Computed values

RhNi4 (space group I4/mmm), (110) surface, 5.4 Å film
functional: MACE-MPA-0 (machine-learned potential)
E_surf: 2.3 J m-2

tetragonal Nb2HfSi2 (100) surface (space group #127), 6.8 Å film
functional: r2SCAN+SOC
E_surf: 2.8 J m-2

rhombohedral CrCsSe2 (11-20) surface (space group #166), 3.9 Å film
functional: HISS
remark: doubtful: it includes the strain energy of another functional's geometry
E_surf: 0.3 J m-2

TaWN (space group P31m), (10-10) surface, 18.0 Å film
functional: optB88-vdW
remark: doubtful: it includes the strain energy of another functional's geometry
E_surf: 2.7 J m-2